Simulation summary

DFT-PBEsol run on Rh2Co3 in I4/mmm, (101) facet, 10.3 Å thin film finished: mean distance to the nearest neighbour = 2.426 Å, distance between the film's outermost nuclei = 9.319 Å, shortest distance between two atoms = 2.312 Å
DFT-PBEsol run on HfZr2MoC4 in C2/m, (010) facet, 8.1 Å thin film finished: mean distance to the nearest neighbour = 2.139 Å, distance between the film's outermost nuclei = 6.493 Å, shortest distance between two atoms = 2.011 Å
DFT-r2SCAN run on HfPd5In4 in P4/mmm, (101) facet, 9.7 Å thin film finished: mean distance to the nearest neighbour = 2.744 Å, distance between the film's outermost nuclei = 9.018 Å, shortest distance between two atoms = 2.653 Å
DFT-r2SCAN run on SrPdP in P-6m2, (11-20) surface, 10.2 Å film finished: mean distance to the nearest neighbour = 2.608 Å, distance between the film's outermost nuclei = 8.351 Å, shortest distance between two atoms = 2.289 Å
DFT-HSE06 run on BaAu2SnS4 in I222, (010) facet, 11.5 Å thin film finished: mean distance to the nearest neighbour = 2.447 Å, distance between the film's outermost nuclei = 10.83 Å, shortest distance between two atoms = 2.317 Å
DFT-r2SCAN run on KCdBiCl6 in P312, (11-20) facet, 13.8 Å thin film finished: mean distance to the nearest neighbour = 2.628 Å, distance between the film's outermost nuclei = 12.80 Å, shortest distance between two atoms = 2.398 Å
DFT-r2SCAN run on PtCu3 in Pm-3m, (111) surface, 6.4 Å film finished: mean distance to the nearest neighbour = 2.570 Å, distance between the film's outermost nuclei = 4.227 Å, shortest distance between two atoms = 2.560 Å
DFT-r2SCAN run on Ba8AuIn2 in C2/m, (001) facet, 15.1 Å thin film finished: mean distance to the nearest neighbour = 3.471 Å, distance between the film's outermost nuclei = 16.01 Å, shortest distance between two atoms = 3.312 Å
DFT-r2SCAN run on ordered Cd0.8Hg0.2S0.4Se0.6 in R3m, (11-20) facet, 8.5 Å thin film finished: mean distance to the nearest neighbour = 2.540 Å, distance between the film's outermost nuclei = 7.177 Å, shortest distance between two atoms = 2.476 Å
r2SCAN+D3(BJ) run on 4Hb-TaS2 in P63/mmc, sheet, 3 layers finished: mean distance to the nearest neighbour = 2.464 Å, height between the outermost atoms = 14.92 Å, mean spacing of the layers = 5.937 Å
DFT-r2SCAN run on Pd3As2 in Ibam, (010) facet, 20.5 Å thin film finished: mean distance to the nearest neighbour = 2.460 Å, distance between the film's outermost nuclei = 18.29 Å, shortest distance between two atoms = 2.408 Å
DFT-r2SCAN run on ZrCoGe in Pnma, (001) facet, 7.1 Å thin film finished: mean distance to the nearest neighbour = 2.472 Å, distance between the film's outermost nuclei = 5.899 Å, shortest distance between two atoms = 2.300 Å